First-principles data

[LDA] half-Heusler PtSnZr, -1.5% [001] uniaxial strain: theoretical min. direct gap = 1.530 eV
[SevenNet-l3i5 (machine-learned potential)] AuInPd3Sn (P3m1, no. 156) (remark: without LO-TO splitting): maximum zone-center phonon frequency (no LO-TO splitting) = 168 cm^-1
[r²SCAN] AgBa2 (R-3m, no. 166): electronic density of states near the Fermi level (within about 0.2 eV) = 1.048 states/eV per atom, average Fermi velocity = 3.511 10⁵ m/s, intraband plasma frequency ωp (isotropic average) = 2.874 eV, intraband plasma frequency ωp (E ∥ ab) = 2.674 eV, c-axis Drude plasma frequency = 3.237 eV, bulk resistivity × MFP, directional mean = 23.89 10⁻¹⁶ Ω m²
[r²SCAN] HfN2O4TiY2 (C2, no. 5): average bond length from Ti to its 6 closest atoms = 2.028 Å, average bond length from Hf to its 6 closest atoms = 2.101 Å
[PBEsol] Au2HgS3SeSi (Cm, no. 8) (remark: doubtful: it relaxed to a cell whose proportions differ from the given one's by over 8%): B0 = 33 GPa
[HSE06] CaY3 (P-6m2, no. 187): electronic density of states near the Fermi level (within about 0.2 eV) = 1.112 states/eV per atom, average Fermi velocity = 1.684 10⁵ m/s
[optB86b-vdW] MnNi5 (Cmmm, no. 65): net magnetization = 1.01 Bohr magnetons per atom
[r²SCAN+SOC] AlCaGa2Mg (F222, no. 22): electronic density of states near the Fermi level (within about 0.4 eV) = 0.235 states/eV per atom